First-principles data

the P4̄m2 InGaSb₂(112) [zincblende (110)]/F4̄3m CdSe(110) interface, fit 2 was studied in r2SCAN+rVV10 (remark: not checked against measurements), where its valence offset (film less substrate) equals 1.38 eV and its conduction offset (film less substrate) equals 0.31 eV.

I-42m Cu2CdGeSe4(001) on I4mm BaSrTi2O6(110) [perovskite (100)] was studied in r2SCAN+rVV10 with HSE06 band edges, where its valence offset (film less substrate) equals 1.89 eV and its conduction offset (film less substrate) equals -0.59 eV.

the F4̄3m ZnS(100)/I4̄2d ZnGeP₂(100) interface, fit 2 was studied in r2SCAN+rVV10 (remark: not checked against measurements), where its valence offset (film less substrate) equals -0.62 eV and its conduction offset (film less substrate) equals 0.69 eV.

Within r2SCAN+rVV10, the F4̄3m ZnTe(110)/I4̄2d AgAlTe₂(110) interface (remark: not checked against measurements) is found to have a valence offset (film less substrate) of -0.02 eV and a conduction offset (film less substrate) of -0.02 eV.